Calculated properties

formula & space group & case & functional & result \\
\hline
CuGe$_3$Te$_4$ & Cmmm, #65 & under 8 GPa pressure & PBE & longest distance from Cu to its first shell of neighbours 2.747 Å; change in volume -10.88 % \\
Sn$_2$Cu$_3$Ag$_3$ & Pmm2, #25 & under biaxial strain of +0.75% in the (100) plane & LDA & longest distance from Cu to its first shell of neighbours 3.102 Å; strain normal to the (100) plane -0.927 % \\
Cu2CoSnS4 & Fmm2 & +2% biaxial strain in the (001) plane & PBEsol & longest distance from Cu to its first shell of neighbours 2.276 Å; strain normal to the (001) plane -2.719 % \\
CuCo & Pmm2, #25 & under biaxial strain of +0.75% in the (001) plane & PBEsol & longest distance from Cu to its first shell of neighbours 2.542 Å; strain normal to the (001) plane -0.615 % \\
Cu$_3$Ni & C2/m, #12 & under biaxial strain of +0.75% in the (001) plane & PBEsol & longest distance from Cu to its first shell of neighbours 2.527 Å; strain normal to the (001) plane -0.908 % \\
SnCuAgSe$_3$ & Cm, #8 & -0.75% uniaxial deformation along [100] & PBEsol & longest distance from Cu to its first shell of neighbours 2.417 Å; mean transverse strain 0.238 % \\
La-123 (Cu$_3$LaBa$_2$O$_7$) & - & -1% uniaxial deformation along [001] & PBE & longest distance from Cu to its first shell of neighbours 2.187 Å; mean transverse strain 0.223 % \\
Ag2CuSn & Pmm2 & -0.5% uniaxial strain along [001] & r2SCAN & longest distance from Cu to its first shell of neighbours 3.017 Å; mean transverse strain 0.193 % \\
Hf4CoCu & C2/m & +0.75% uniaxial strain along [010] & PBE & longest distance from Cu to its first shell of neighbours 3.204 Å; mean transverse strain -0.243 % \\
Cu$_7$InO$_4$ & P2/m, #10 & under biaxial strain of +3% in the (100) plane & PBE & longest distance from Cu to its first shell of neighbours 1.906 Å; strain normal to the (100) plane -5.031 % \\
CuMgCaO$_3$ & Imm2, #44 & under 12 GPa pressure & PBEsol & longest distance from Cu to its first shell of neighbours 1.927 Å; change in volume -7.823 % \\
CuTi & Amm2, #38 & -2% uniaxial deformation along [100] & r2SCAN & longest distance from Cu to its first shell of neighbours 2.873 Å; mean transverse strain 0.682 % \\
Cu$_2$AuAgLa$_4$Se$_8$ & P2, #3 & +1.5% uniaxial deformation along [010] & PBEsol & longest distance from Cu to its first shell of neighbours 2.420 Å; mean transverse strain -0.520 % \\
Al$_2$Cu$_3$ & C2/m, #12 & under biaxial strain of +1% in the (001) plane & PBEsol & longest distance from Cu to its first shell of neighbours 3.251 Å \\
Ni2CuSn & Amm2 & - & PBE & longest distance from Cu to its first shell of neighbours 2.876 Å \\
In2CuSn & C2/m & at 1 GPa & PBEsol & longest distance from Cu to its first shell of neighbours 2.695 Å; change in volume -1.596 % \\
RuCuAl4 & Cmmm & - & LDA & longest distance from Cu to its first shell of neighbours 3.134 Å \\
CuAu$_2$Co & C2/m, #12 & under biaxial strain of -1% in the (100) plane & PBEsol & longest distance from Cu to its first shell of neighbours 2.778 Å; strain normal to the (100) plane 0.931 % \\
BiInCu$_6$ & Pmm2, #25 & under biaxial strain of -1.5% in the (001) plane & PBE & longest distance from Cu to its first shell of neighbours 3.356 Å; strain normal to the (001) plane 2.437 % \\
Cu8SbAs3 & Amm2 & -1% biaxial strain in the (010) plane & r2SCAN & longest distance from Cu to its first shell of neighbours 2.770 Å; strain normal to the (010) plane 1.046 % \\
Ag2Cu3NiSn2 & Pm & -2.4% biaxial strain in the (001) plane & PBE & longest distance from Cu to its first shell of neighbours 3.205 Å; strain normal to the (001) plane 4.010 % \\
Al$_6$CuNi$_3$Co$_2$ & Cm, #8 & -4.5% uniaxial deformation along [001] & PBE & longest distance from Cu to its first shell of neighbours 2.968 Å; mean transverse strain 1.383 % \\
HgCuAgI$_4$ & P222, #16 & under biaxial strain of +1.6% in the (100) plane & PBE & longest distance from Cu to its first shell of neighbours 2.637 Å; strain normal to the (100) plane -1.913 % \\
Sn$_6$Cu$_5$Au & C2/m, #12 & under biaxial strain of -3% in the (010) plane & PBE & longest distance from Cu to its first shell of neighbours 2.811 Å; strain normal to the (010) plane 3.357 % \\
CuCoNi2Al4 & Pmmm & - & PBEsol & longest distance from Cu to its first shell of neighbours 2.523 Å \\
Ag5CuSn2 & Pmm2 & -1.5% uniaxial strain along [100] & r2SCAN & longest distance from Cu to its first shell of neighbours 3.032 Å; mean transverse strain 0.616 % \\
Cu$_4$AuPd$_3$ & Pmm2, #25 & -1% uniaxial deformation along [001] & PBEsol & longest distance from Cu to its first shell of neighbours 2.710 Å \\
CuCaOS & Pmmm, #47 & - & PBE & longest distance from Cu to its first shell of neighbours 2.237 Å \\
SnCu$_2$Ag & Amm2, #38 & under biaxial strain of +0.75% in the (100) plane & PBEsol & longest distance from Cu to its first shell of neighbours 3.091 Å \\
Cu2NiSn & Amm2 & -2.4% uniaxial strain along [010] & PBEsol & longest distance from Cu to its first shell of neighbours 2.842 Å; mean transverse strain 0.825 % \\
CuCo$_4$ & Cm, #8 & -3% uniaxial deformation along [100] & PBEsol & longest distance from Cu to its first shell of neighbours 2.504 Å; mean transverse strain 0.976 % \\
AgCuS & Cmcm & +2.4% uniaxial strain along [100] & r2SCAN & longest distance from Cu to its first shell of neighbours 2.302 Å; mean transverse strain -1.112 % \\